{"formula": "α-cristobalite SiO2(101) with 4.9 single silanols per nm²", "case": "loss peak (mostly the O-H stretch of weakly hydrogen-bonded OH bonded to Si) in the infrared difference spectrum (after less before, reacting groups only, field normal to the surface, 20 cm-1 line width) of the step O-Ru(C5H5)* + H2O → O-Ru(OH)* + CpH (earlier: RuCp2 binds at O-H and loses Cp as CpH), 1.6 nm² cell", "xc": "r2SCAN+rVV10", "remark": "such values missed their lab check in r2SCAN+rVV10; the product may have lower forms", "ν̃_harm [cm^-1]": 3669}